Computed values

SiH₄(ads) on the mixed Si–Ti termination of C54-TiSi₂(131) (unit cell edges a < b < c) / detailed balance with unit sticking on r2SCAN+rVV10//rev-vdW-DF2 (remark: the same calculation in rev-vdW-DF2 missed its lab check on binding energies; some starts fell apart, so it may be short-lived) / log10 k_des(200 °C) in s⁻¹: 3.7 / log10 k_des(300 °C) in s⁻¹: 5.8 / log10 k_des(400 °C) in s⁻¹: 7.2